Computed values

DFT (PBEsol) gives cubic perovskite SrHfO3 (under an applied pressure of 10 GPa) a mean electronic relative permittivity of 4.481, a long-wavelength refractive index (mean over directions) of 2.117 and a birefringence (extraordinary less ordinary index) of 0.000. PET-OMat-S (machine-learned potential) predicts that monoclinic Hg5ZnS5Te in Cm, no. 8 (lattice parameters set to Pb5ZnS5Te values) (remark: without LO-TO splitting) has a top optical phonon of 297 cm⁻¹. PET-OMat-S (machine-learned potential) gives MgSc2Se2Te2 in P1 an energy of formation of -1.14 eV per atom. r2SCAN meta-GGA predicts that trigonal Ti2CuAl9 in P-3m1, no. 164 has a resistivity at 300 K of 16.7 μΩ cm.